* CsCl-type RuSi (Pm-3m), Ag substituting for Ru, 1 in 16: PBEsol substitutional energy 3.71 eV
* Au4Cu (I4/m): PET-OMat-S (machine-learned potential) bulk elastic modulus 134 GPa
* Bi$_{4}$Sb$_{2}$Se$_{4}$Te$_{5}$ (P1), Pb at the Sb position ($\mathrm{Pb_{Sb}}$) (next to 4 Se and 2 Te), sublattice concentration 1/4: LDA (remark: doubtful: it includes the strain energy of another functional's geometry) substitutional energy -0.27 eV
* MgCd4S3Te2 (I-4m2), (100) surface, 6.5 Å film: r2SCAN+D3(BJ)-ATM E$_{vac}$ − E$_{VBM}$ 5.49 eV
* NbW$_{3}$S$_{4}$Se$_{4}$ (P$\bar{6}$m2), neutral S monovacancy ($\mathrm{V_{S}}$) (next to 3 W), relative to the pure elements, supercell of 36 atoms: LDA (remark: doubtful: it includes the strain energy of another functional's geometry) defect formation enthalpy ΔH$_{f}$ 4.23 eV
* ScZrZn$_{2}$ (Fm$\bar{3}$m), neutral antisite Zn on the Sc sublattice ($\mathrm{Zn_{Sc}}$), relative to the pure elements, supercell of 32 atoms: r2SCAN defect formation enthalpy ΔH$_{f}$ 0.85 eV
* HgC$_{4}$N$_{2}$H$_{4}$Br$_{2}$ (100) surface (C2/m), 17.9 Å slab: MS2 calculated minimum direct band gap 2.485 eV
* Ti$_{3}$Nb$_{3}$Co$_{7}$ (R3m), neutral Co monovacancy ($\mathrm{V_{Co}}$) (site 3 of 3), supercell of 52 atoms: r2SCAN (remark: doubtful) DOS near E$_{F}$ (about ±0.4 eV) 1.038 states/eV per atom, spin polarisation near the Fermi level -18.10 %, maximum local spin moment 1.791 μB
* Fe$_{3}$Ge (Pm$\bar{3}$m): optB86b-vdW (remark: doubtful) spin polarisation near the Fermi level -51.76 %
* FeCo$_{2}$InN (P2/m): mBEEF DOS near E$_{F}$ (about ±0.4 eV) 0.408 states/eV per atom, spin polarisation near the Fermi level -52.18 %, maximum local spin moment 2.335 μB
* In$_{4}$GaAs$_{5}$ (100) surface (I$\bar{4}$), 14.2 Å slab: r2SCAN mean nearest-neighbour (NN) spacing 2.591 angstrom, film thickness t from the outermost nuclear positions 12.95 angstrom, shortest nearest-neighbor distance 2.474 angstrom
* Sc$_{2}$TiB$_{6}$ (P$\bar{3}$1m), Hf at the Sc position ($\mathrm{Hf_{Sc}}$), sublattice concentration 1/12: MS0 DOS near E$_{F}$ (about ±0.4 eV) 0.243 states/eV per atom